Calculated properties

1. TiNi7 (P-6m2): MS-B86bl magnetic moment per atom 0.29 μ_B/atom
2. MgMnSe2 (P-4m2), (001) in-plane biaxial strain of +2%: LDA (VWN) magnetic moment per atom 1.25 μ_B/atom
3. plutonium monosulfide (P63/mmc), B4-type starting model: HSEsol magnetic moment per atom 2.99 μ_B/atom
4. TiTa4Fe5 (P4/mmm), (001) in-plane biaxial strain of +2.4%: DFT-LDA magnetic moment per atom 0.35 μ_B/atom